Within r2SCAN+rVV10, RbInSnBr6 in P312 is found to have a Br quadrupolar coupling constant CQ (absolute value) of 158 MHz and a highest-frequency Br NQR line of 88.5 MHz.
La3 Pt6 Zn2 in Im-3m was studied in r²SCAN, where its Zn quadrupolar coupling constant CQ (absolute value) equals 32.6 MHz and its highest-frequency Zn NQR line equals 9.79 MHz.